Simulation summary

## InTeTl (#36)
r²SCAN results
remark: doubtful: it includes the strain energy of another functional's geometry
mixing energy relative to In₂Te and Tl₂Te in the P63/mmc structure: 2.004 meV atom⁻¹